The Mn$_\text{i}$–B$_\text{Si}$ complex in diamond cubic elemental silicon (charge +1, spin 5/2, about C3v symmetry, nucleus: Si with 1 B at 2.18 Å, 3 Si at 2.37 to 2.48 Å and 1 Mn at 2.60 Å, 2.6 Å from the atom with the most spin, mean of 3 alike) was studied in hybrid DFT (HSE06) (remark: the isotropic part lacks core polarization), where its isotropic ²⁹Si hyperfine coupling a equals -2.71 MHz and its axial ²⁹Si hyperfine coupling b (A∥ = a + 2b) equals -1.48 MHz. Within r²SCAN on HSE06 geometries, B on Si's site next to interstitial O in 4H-SiC in P63mc (4H polytype, charge 0, spin 1/2, on the hexagonal site of Si, about C1 symmetry, nucleus: Si with 4 C at 1.82 to 1.89 Å, 1.82 Å from the atom with the most spin, mean of 2 alike) (remark: the isotropic part lacks core polarization) is found to have an isotropic ²⁹Si hyperfine coupling a of 33.3 MHz and an axial ²⁹Si hyperfine coupling b (A∥ = a + 2b) of 0.81 MHz. The point defect Ti$_\text{Si}$ in β-trisilicon tetranitride (charge -1, spin 1/2, about Cs symmetry, nucleus: Si with 4 N at 1.68 to 1.76 Å, 3.0 Å from the atom with the most spin, mean of 2 alike) was studied in r²SCAN on HSE06 geometries (remark: the isotropic part lacks core polarization), where its isotropic ²⁹Si hyperfine coupling a equals -20.3 MHz and its axial ²⁹Si hyperfine coupling b (A∥ = a + 2b) equals 0.62 MHz. Within r²SCAN on HSE06 geometries, Cr on Si's site in alpha-quartz SiO2 in P3221 (charge -1, spin 3/2, about C2 symmetry, nucleus: Si with 4 O at 1.58 to 1.63 Å, 3.16 Å from the atom with the most spin, mean of 2 alike) (remark: the isotropic part lacks core polarization) is found to have an isotropic ²⁹Si hyperfine coupling a of -8.57 MHz and an axial ²⁹Si hyperfine coupling b (A∥ = a + 2b) of -0.90 MHz.